Simulation summary

At the HSE06@PBE level, an atomically thin sheet of YCl3 [C2/m] (1L nanosheet) shows an electron affinity χ of 2.72 eV. At the r²SCAN level, the (001) surface plane of rocksalt ScN (9.0 Å thick film) shows an electron affinity χ of 3.25 eV. At the revPBE+D3(BJ) level, the (110) surface plane of CaSrPCl [P4/mmm] (9.1 Å thick film) shows an electron affinity χ of 2.12 eV. At the PW91 level, the (10-10) surface plane of Ga3InAl2Sb6 [P31m] (13.1 Å thick film) shows an electron affinity χ of 3.80 eV.